First-principles data

[optB88-vdW] barium carbide BaC2 [C2/c], (010) face, thickness t = 7.1 Å (remark: doubtful: the cells may differ in a second way, such as a distortion that only some of them made, so their differences needn't come from the stated change): electron affinity = 2.3 eV